Simulation summary

compound; symmetry; functional; remark; mixing energy relative to Li2O and Na2O in the Fm-3m structure [meV atom⁻¹]
NaLi3O2; Pn-3m, cubic; PBE; doubtful: the cell and its end members may not have kept one structure; 134.1